r2SCAN with semicore states predicts that an In atom (bonded to 5 O at 2.08 to 2.43 Å) in amorphous 10:1:1 indium-gallium-zinc oxide (quenched sample no. 3, free of defects) (remark: such values missed their lab check, which had only other elements; a learned potential made the glass) has a QCC C_Q for In-115 of -256 MHz. HSE06 on r2SCAN geometries predicts that an In atom (bonded to 5 O; 3.47 Å from the defect) at interstitial H (charge +1; as a hydroxyl; nearest metals In at 2.6 Å, In at 2.6 Å, In at 2.9 Å, Ga at 3.1 Å and In at 3.1 Å) in a-InGaZnO4 (low density, 5.24 g/cc) (remark: such values missed their lab check, which had only other elements; a learned potential made the glass) has a QCC C_Q for In-115 of -304 MHz.